Computed values

Q: What does optB88-vdW give for the (001) surface of MgFe4Sn6 intermetallic (I-42m, tetragonal) (thickness t = 9.5 Å) (remark: doubtful: it includes the strain energy of another functional's geometry)?
A: The surface energy is 0.87 J/m2.

Task: estimate the PBEsol+D3(BJ) result for the (11-20) surface of rubidium lithium tin chloride RbLiSnCl6 (P312, trigonal) (thickness t = 6.5 Å) (remark: doubtful: it includes the strain energy of another functional's geometry).
Answer: surface energy 0.26 J/m2